| Crystal | Space group | Method | Result |
|---|---|---|---|
| AlF5Fe | Immm | HSE06 | calculated minimum vertical gap between the valence and conduction bands 4.62 eV |
| ZnTiF6·6H2O | R-3 | HSE06 | calculated minimum vertical gap between the valence and conduction bands 5.36 eV; calculated band gap including spin-orbit coupling 5.35 eV |
| CuScGeSe3 | Cmcm | HSE06 | calculated minimum vertical gap between the valence and conduction bands 0.69 eV; calculated band gap including spin-orbit coupling 0.55 eV; calculated lowest direct bandgap including spin-orbit interaction 0.68 eV |
| O9RuSe3 | Cc | HSE06 | calculated minimum vertical gap between the valence and conduction bands 2.19 eV |
| ClH3Ni2O3 | R-3m | HSE06 | calculated minimum vertical gap between the valence and conduction bands 4.72 eV |
| C15H10BrFO2S | P-1 | HSE06 | calculated minimum vertical gap between the valence and conduction bands 3.51 eV; calculated band gap including spin-orbit coupling 3.45 eV |
| LiNiPtO4 | Imma | HSE06 | calculated minimum vertical gap between the valence and conduction bands 2.05 eV |
| NpO8Rb3Y3 | R-3m | r2SCAN | calculated minimum vertical gap between the valence and conduction bands 1.41 eV; calculated band gap including spin-orbit coupling 1.19 eV |
| Lu2Mo4O15 | P2_1/c | r2SCAN | calculated minimum vertical gap between the valence and conduction bands 3.79 eV |
| Ac2CuGaO6 | P4/mmm | HSE06 | calculated minimum vertical gap between the valence and conduction bands 2.26 eV; calculated band gap including spin-orbit coupling 1.95 eV |
| orthorhombic Br3CsPb | - | HSE06 | calculated minimum vertical gap between the valence and conduction bands 3.83 eV; calculated band gap including spin-orbit coupling 3.20 eV; calculated lowest direct bandgap including spin-orbit interaction 3.29 eV |
| Ce3NaRb3S8 | R-3m | HSE06 | calculated minimum vertical gap between the valence and conduction bands 2.05 eV; calculated band gap including spin-orbit coupling 1.88 eV; calculated lowest direct bandgap including spin-orbit interaction 1.94 eV |